First-principles data

Formula, Space group, Method, Result
MgAg5S4, Immm, DFT (r2SCAN), unscreened plasma energy of the conduction electrons 2.65 eV; minimum unscreened plasma energy over polarizations 2.12 eV; lowest volume plasmon energy E_p 1.47 eV; above-plasmon transparency window width 0.06 eV; solar absorptance α_s (opaque) 73 %; T_vis of a 10 nm film 76 %
Ba2Mg3Ag2, C2/m, DFT (r2SCAN), unscreened plasma energy of the conduction electrons 3.73 eV; minimum unscreened plasma energy over polarizations 3.06 eV; lowest volume plasmon energy E_p 8.44 eV; localised surface plasmon Q factor (−ε_1/ε_2) for 633 nm light 0.83; solar absorptance α_s (opaque) 30 %; T_vis of a 10 nm film 35 %
Ni12Er2P7, P-6, DFT (r2SCAN), unscreened plasma energy of the conduction electrons 1.92 eV; minimum unscreened plasma energy over polarizations 1.21 eV; lowest volume plasmon energy E_p 19.99 eV; localised surface plasmon Q factor (−ε_1/ε_2) for 633 nm light 0.01; solar absorptance α_s (opaque) 46 %; T_vis of a 10 nm film 33 %
MgHfPt4Si2, Amm2, DFT (r2SCAN), unscreened plasma energy of the conduction electrons 3.61 eV; minimum unscreened plasma energy over polarizations 2.62 eV; lowest volume plasmon energy E_p 19.46 eV; solar absorptance α_s (opaque) 51 %; T_vis of a 10 nm film 26 %; hyperbolic window width 0.00 eV
Pd2CuZn3, P4/mmm, DFT (r2SCAN), unscreened plasma energy of the conduction electrons 7.25 eV; minimum unscreened plasma energy over polarizations 7.12 eV; lowest volume plasmon energy E_p 12.65 eV; localised surface plasmon Q factor (−ε_1/ε_2) for 633 nm light 1.8; solar absorptance α_s (opaque) 25 %; T_vis of a 10 nm film 43 %
BaCa2LaTe4, P2/m, r²SCAN+rVV10, unscreened plasma energy of the conduction electrons 2.80 eV; minimum unscreened plasma energy over polarizations 2.67 eV; lowest volume plasmon energy E_p 1.05 eV; interband absorption edge 0.61 eV; above-plasmon transparency window width 0.00 eV; solar absorptance α_s (opaque) 76 %
TaY5N6, C2/m, DFT (r2SCAN), unscreened plasma energy of the conduction electrons 4.71 eV; minimum unscreened plasma energy over polarizations 4.61 eV; lowest volume plasmon energy E_p 1.97 eV; above-plasmon transparency window width 0.68 eV; localised surface plasmon Q factor (−ε_1/ε_2) for 633 nm light 0.07; solar absorptance α_s (opaque) 48 %
CoHf4P, P4/mcc, DFT (r2SCAN), unscreened plasma energy of the conduction electrons 2.84 eV; minimum unscreened plasma energy over polarizations 2.23 eV; lowest volume plasmon energy E_p 19.08 eV; localised surface plasmon Q factor (−ε_1/ε_2) for 633 nm light 0.02; solar absorptance α_s (opaque) 42 %; T_vis of a 10 nm film 27 %
Sc5CS4, I4/mmm, DFT (r2SCAN), unscreened plasma energy of the conduction electrons 4.52 eV; minimum unscreened plasma energy over polarizations 3.07 eV; lowest volume plasmon energy E_p 11.85 eV; solar absorptance α_s (opaque) 51 %; T_vis of a 10 nm film 60 %; hyperbolic window width 0.41 eV
GaTaNi2, P6_3/mmc, DFT (r2SCAN), unscreened plasma energy of the conduction electrons 2.93 eV; minimum unscreened plasma energy over polarizations 2.21 eV; lowest volume plasmon energy E_p 16.28 eV; solar absorptance α_s (opaque) 49 %; T_vis of a 10 nm film 16 %; hyperbolic window width 0.00 eV
Sc4SbP2, Cmcm, DFT (r2SCAN), unscreened plasma energy of the conduction electrons 2.25 eV; minimum unscreened plasma energy over polarizations 1.27 eV; lowest volume plasmon energy E_p 16.35 eV; solar absorptance α_s (opaque) 59 %; T_vis of a 10 nm film 33 %; hyperbolic window width 0.00 eV
Zn2Pd7Ca3, R-3m, DFT (r2SCAN), unscreened plasma energy of the conduction electrons 3.42 eV; lowest volume plasmon energy E_p 8.13 eV; localised surface plasmon Q factor (−ε_1/ε_2) for 633 nm light 0.46; solar absorptance α_s (opaque) 39 %; T_vis of a 10 nm film 28 %; hyperbolic window width 0.00 eV
IrLa2, P-3m1, r²SCAN+rVV10, unscreened plasma energy of the conduction electrons 3.69 eV; lowest volume plasmon energy E_p 10.65 eV; localised surface plasmon Q factor (−ε_1/ε_2) for 633 nm light 0.49; solar absorptance α_s (opaque) 47 %; T_vis of a 10 nm film 47 %; hyperbolic window width 0.00 eV
In2Pt3PdY2, P3m1, DFT (r2SCAN), unscreened plasma energy of the conduction electrons 4.68 eV; minimum unscreened plasma energy over polarizations 3.80 eV; lowest volume plasmon energy E_p 12.21 eV; localised surface plasmon Q factor (−ε_1/ε_2) for 633 nm light 0.37; solar absorptance α_s (opaque) 39 %; T_vis of a 10 nm film 37 %
Zn6Pd5Mg, Immm, DFT (r2SCAN), unscreened plasma energy of the conduction electrons 6.21 eV; minimum unscreened plasma energy over polarizations 5.26 eV; lowest volume plasmon energy E_p 10.82 eV; localised surface plasmon Q factor (−ε_1/ε_2) for 633 nm light 1.4; solar absorptance α_s (opaque) 28 %; T_vis of a 10 nm film 47 %
CeSi, Pnma, DFT (r2SCAN), unscreened plasma energy of the conduction electrons 2.45 eV; minimum unscreened plasma energy over polarizations 2.14 eV; lowest volume plasmon energy E_p 13.59 eV; solar absorptance α_s (opaque) 51 %; T_vis of a 10 nm film 29 %; hyperbolic window width 0.00 eV
La6As2SeS3, C2/m, r²SCAN+rVV10, unscreened plasma energy of the conduction electrons 3.82 eV; minimum unscreened plasma energy over polarizations 3.66 eV; lowest volume plasmon energy E_p 1.72 eV; above-plasmon transparency window width 0.00 eV; solar absorptance α_s (opaque) 52 %; T_vis of a 10 nm film 74 %
InZn2Au2Ca, P-3m1, DFT (r2SCAN), unscreened plasma energy of the conduction electrons 6.78 eV; minimum unscreened plasma energy over polarizations 5.11 eV; lowest volume plasmon energy E_p 11.00 eV; localised surface plasmon Q factor (−ε_1/ε_2) for 633 nm light 0.68; solar absorptance α_s (opaque) 27 %; T_vis of a 10 nm film 24 %
Ga2Ba2As2P, C2/m, r²SCAN+rVV10, unscreened plasma energy of the conduction electrons 3.02 eV; minimum unscreened plasma energy over polarizations 0.79 eV; lowest volume plasmon energy E_p 11.91 eV; interband absorption edge 0.48 eV; solar absorptance α_s (opaque) 59 %; T_vis of a 10 nm film 39 %
Sn2Se3, P-3m1, r²SCAN+rVV10, unscreened plasma energy of the conduction electrons 2.90 eV; minimum unscreened plasma energy over polarizations 2.54 eV; lowest volume plasmon energy E_p 1.38 eV; above-plasmon transparency window width 0.47 eV; solar absorptance α_s (opaque) 58 %; T_vis of a 10 nm film 42 %
Mo2Ni6Ir, Fmmm, DFT (r2SCAN), unscreened plasma energy of the conduction electrons 4.85 eV; minimum unscreened plasma energy over polarizations 4.31 eV; lowest volume plasmon energy E_p 12.70 eV; localised surface plasmon Q factor (−ε_1/ε_2) for 633 nm light 0.15; solar absorptance α_s (opaque) 30 %; T_vis of a 10 nm film 12 %
Ga2Au2Ba3, Immm, DFT (r2SCAN), unscreened plasma energy of the conduction electrons 2.97 eV; minimum unscreened plasma energy over polarizations 2.48 eV; lowest volume plasmon energy E_p 8.28 eV; localised surface plasmon Q factor (−ε_1/ε_2) for 633 nm light 0.60; solar absorptance α_s (opaque) 44 %; T_vis of a 10 nm film 39 %
Al2AuNi2, P4/mbm, DFT (r2SCAN), unscreened plasma energy of the conduction electrons 5.16 eV; minimum unscreened plasma energy over polarizations 4.98 eV; lowest volume plasmon energy E_p 17.14 eV; solar absorptance α_s (opaque) 42 %; T_vis of a 10 nm film 19 %; hyperbolic window width 0.00 eV
AuYb, Pnma, DFT (r2SCAN), unscreened plasma energy of the conduction electrons 3.25 eV; minimum unscreened plasma energy over polarizations 2.77 eV; lowest volume plasmon energy E_p 11.11 eV; localised surface plasmon Q factor (−ε_1/ε_2) for 633 nm light 0.86; solar absorptance α_s (opaque) 36 %; T_vis of a 10 nm film 39 %
PdIr2YB, P4/mmm, DFT (r2SCAN), unscreened plasma energy of the conduction electrons 2.62 eV; minimum unscreened plasma energy over polarizations 2.36 eV; lowest volume plasmon energy E_p 7.45 eV; solar absorptance α_s (opaque) 49 %; T_vis of a 10 nm film 19 %; hyperbolic window width 0.00 eV
Co3SrB2, P6/mmm, DFT (r2SCAN), unscreened plasma energy of the conduction electrons 3.27 eV; minimum unscreened plasma energy over polarizations 3.04 eV; lowest volume plasmon energy E_p 13.10 eV; solar absorptance α_s (opaque) 49 %; T_vis of a 10 nm film 31 %; hyperbolic window width 0.00 eV
Zn5Au2Ag5, C2/m, DFT (r2SCAN), unscreened plasma energy of the conduction electrons 7.81 eV; minimum unscreened plasma energy over polarizations 7.07 eV; localised surface plasmon Q factor (−ε_1/ε_2) for 633 nm light 2.3; solar absorptance α_s (opaque) 19 %; T_vis of a 10 nm film 39 %; hyperbolic window width 0.00 eV
ordered Zr3In0.75Al0.25, P4/mmm, DFT (r2SCAN), unscreened plasma energy of the conduction electrons 3.38 eV; minimum unscreened plasma energy over polarizations 3.24 eV; lowest volume plasmon energy E_p 15.83 eV; localised surface plasmon Q factor (−ε_1/ε_2) for 633 nm light 0.02; solar absorptance α_s (opaque) 38 %; T_vis of a 10 nm film 20 %
Zr6AgSb2, P-62m, DFT (r2SCAN), unscreened plasma energy of the conduction electrons 2.94 eV; minimum unscreened plasma energy over polarizations 1.75 eV; lowest volume plasmon energy E_p 16.17 eV; solar absorptance α_s (opaque) 45 %; T_vis of a 10 nm film 23 %; hyperbolic window width 0.00 eV
Au2Mg3Ca, Pmc2_1, DFT (r2SCAN), unscreened plasma energy of the conduction electrons 5.18 eV; minimum unscreened plasma energy over polarizations 4.87 eV; lowest volume plasmon energy E_p 9.51 eV; localised surface plasmon Q factor (−ε_1/ε_2) for 633 nm light 0.95; solar absorptance α_s (opaque) 24 %; T_vis of a 10 nm film 29 %
Ga3Rh2Zr2, C2/m, DFT (r2SCAN), unscreened plasma energy of the conduction electrons 4.16 eV; minimum unscreened plasma energy over polarizations 2.73 eV; lowest volume plasmon energy E_p 16.00 eV; localised surface plasmon Q factor (−ε_1/ε_2) for 633 nm light 0.03; solar absorptance α_s (opaque) 45 %; T_vis of a 10 nm film 28 %
PtCoMo2, Pmmm, DFT (r2SCAN), unscreened plasma energy of the conduction electrons 4.76 eV; minimum unscreened plasma energy over polarizations 3.65 eV; lowest volume plasmon energy E_p 13.74 eV; localised surface plasmon Q factor (−ε_1/ε_2) for 633 nm light 0.09; solar absorptance α_s (opaque) 33 %; T_vis of a 10 nm film 11 %